Simulation summary

crystal & system & functional & remark & result \\
\hline
perovskite cell of 8 SrTiO$_{3}$ units with 4 of its strontium atoms replaced by barium & one quasi-random cell, (111) film at -2% biaxial strain, space group Cc, pseudocubic axes a ≤ b ≤ c, single domain at 0 K and fixed strain & DFT (PBEsol) & the same calculation in r2SCAN+rVV10 missed its lab check; functionals disagree over twofold along one direction; functionals disagree on whether it's polar; for one orientation of the dopants; the cell is polar, so this may be a frozen ferroelectric's response; omits the quantum motion that keeps real SrTiO3 non-polar & orientationally averaged static dielectric constant 146; static dielectric constant perpendicular to the film 134; static relative permittivity along the a axis 143; static dielectric constant along b 143; static permittivity parallel to the c axis 153 \\
Al,Nb-codoped polar orthorhombic HfO$_{2}$ (Pca2₁) with 6.25% Al and 6.25% Nb on the cation sites & epitaxially strained to the (001) plane of the polar phase at -2% biaxial strain, in its own lowest-energy orientation, single Hf$_{28}$Al$_{2}$Nb$_{2}$O$_{64}$ SQS & DFT-LDA & not checked against measurements & calculated electronic band gap (counting any defect levels) 3.18 eV \\